{"formula": "Mg5CrRh6", "sg": "Immm, orthorhombic", "case": "(101) facet, a half-occupied layer of Rh termination above 2 Mg, 2 Rh and MgCr", "xc": "r2SCAN", "work function φ [eV]": 3.95}
{"formula": "Al2MoO6", "sg": "P42/mnm", "case": "(110) surface, ending in O (out of 3 O) over 2 O (out of 3 O) and Al4Mo2O6", "xc": "r2SCAN", "surface energy [J/m^2]": 0.84}
{"formula": "Zn0.857Ge0.143Te", "sg": "F-43m", "case": "random alloy", "xc": "r2SCAN+rVV10", "average Zn–Te nearest-neighbor distance [angstrom]": 2.64, "average Ge–Te nearest-neighbor distance [angstrom]": 2.85}
{"formula": "tetragonal strontium molybdate", "case": "Sr vacancy defect", "xc": "r2SCAN with HSE06 band edges", "remark": "further charges may be stable", "photoluminescence linewidth at 300 K for recombination of a conduction-band electron with the defect in charge state -1 [eV]": 0.76}
{"formula": "ZnZrNb2O8", "sg": "P2, monoclinic", "case": "F-on-O substitution, Wyckoff position 2e at (0.28, 0.8, 0.81)", "xc": "r2SCAN with HSE06 band edges", "emission FWHM at 300 K for hole capture in charge state 0 [eV]": 0.66}
{"formula": "lithium azide", "sg": "C2/m, monoclinic", "case": "S-on-N substitution, crystallographic site 4i, (x, y, z) = (0.38, 0, 0.26)", "xc": "r2SCAN with HSE06 band edges", "remark": "further charges may be stable", "number of singly occupied orbitals in the +1 charge state": 0.00, "number of singly occupied orbitals in the 0 charge state": 1, "number of singly occupied orbitals in the -1 charge state": 0.00}
{"formula": "Zr2CS MAX phase", "sg": "P63/mmc", "case": "neutral C vacancy, C-rich", "xc": "r2SCAN", "formation energy E_f [eV]": 3.34}
{"formula": "Ba2TiIrO6", "sg": "Fm-3m, cubic", "case": "(110) facet, a half-occupied layer of O termination above Ba2TiIrO2", "xc": "r2SCAN", "direction-averaged surface stress (tensile positive) [N/m]": 0.3}